gas-phase dissociative electron attachment e⁻ + BMe2(CH2Ph) → BMe(CH2Ph)⁻ + CH3; PBE0-D3(BJ)//ωB97X-D3(BJ) (remark: not checked against measurements); thermodynamic threshold energy at 0 K: 4.18 eV
pristine GaAs (110) facet, C atom (bonded to H, 2 C and Hf; one of 5 alike) of intact adsorbed HfCp(NMe2)3, coverage 0.74 per nm²; PBEsol ΔSCF on r2SCAN+rVV10 geometries (remark: not checked against measurements); C 1s core-level shift (CLS) referenced to the C atom with H, 2 C and Hf neighbors in an isolated HfCp(NMe2)3 molecule: -0.05 eV
the aqueous oxidation of the Ge-Ge bond of Ge(SiH3)2(OH)-GeH3 (a cluster model of SiGe) by peracetic acid, 3 further explicit waters, etchant at 1 mol/L, one-step oxidation; r2SCAN-D4/SMD//B3LYP-D4 (remark: this method missed its lab check; another saddle is lower in this method; ωB97M-V's barriers for Ge and SiGe are far above those from measured etch rates); largest free energy barrier at 25 °C measured from the reactants or any preceding minimum: 83.0 kJ mol⁻¹; log10 k (Eyring, per bond, k in s⁻¹, 25 °C, 1 M etchant): -1.7
ScCl$_3$ + GeH$_4$ → ScHCl$_2$ + GeH$_3$Cl (gas-phase ligand exchange); ωB97M-V//ωB97X-D3(BJ) (remark: not checked against measurements); enthalpy change of the reaction at 298 K: 148.9 kJ mol⁻¹; free enthalpy of reaction Δ$_r$G at 100 °C and 1 bar: 138.9 kJ mol⁻¹; free enthalpy of reaction Δ$_r$G at 200 °C and 1 bar: 135.6 kJ mol⁻¹; free enthalpy of reaction Δ$_r$G at 300 °C and 1 bar: 132.2 kJ mol⁻¹; free enthalpy of reaction Δ$_r$G at 400 °C and 1 bar: 128.6 kJ mol⁻¹
rock-salt MgO, B$_{\mathrm{Mg}}$–V$_{\mathrm{O}}$ complex, charge +2, spin 1/2, about Cs symmetry, nucleus: O with 6 Mg at 2.06 to 2.17 Å, 3.67 Å from the atom with the most spin, mean of 2 alike; HSE06; PAW-sphere p spin population of the atom: 0.013 electrons
monoclinic ZrO2 (P21/c), Cl on O's site next to Sc on Zr's site, in its lowest form at each charge; r²SCAN (remark: not checked against measurements); relaxation volume of the defect with charge 0: 3.7 Å^3; rate of change of formation energy with (001) in-plane biaxial tensile strain at charge 0: -184 meV/%; strain derivative of the defect formation energy under uniaxial tension along [100], charge state 0: -12 meV/%
amorphous In-Ga-Zn oxide (In:Ga:Zn = 1:3:2), O atom (of a hydroxyl; neighbours Ga at 2.00 Å (which has 5 O), In at 2.38 Å (6 O); H at 0.966 Å; 0.97 Å from the defect) at interstitial H (charge -1; as a hydroxyl; nearest metals Ga at 2.4 Å, Ga at 2.7 Å, Ga at 2.7 Å, In at 2.7 Å and In at 2.8 Å); HSE06 on r2SCAN geometries (remark: such values missed their lab check; a learned potential made the glass; metals trap two of the electrons, and in HSE06 such forms are almost never as stable as charge +1); ¹⁷O quadrupole coupling constant (C_Q): -6.86 MHz; quadrupole asymmetry parameter η: 0.26
the aqueous cleavage of the Si-O bond of Si(CH3)2-O in the ring Si(CH3)2O(SiH2O)3 (a cluster model of a low-k organosilicate) by acid hydrolysis with H3O⁺, 3 further explicit waters, etchant at 1 mol/L, associative path; ωB97M-V/SMD//B3LYP-D4 (remark: this method missed its lab check; probably too high, as the hydronium must stay beside the bond); largest free energy barrier at 25 °C measured from the reactants or any preceding minimum: 100.1 kJ mol⁻¹; log10 k (Eyring, per bond, k in s⁻¹, 25 °C, 1 M etchant): -4.7; log10 of the bimolecular Eyring rate constant per bond (L mol⁻¹ s⁻¹, 25 °C, dilute limit): -4.7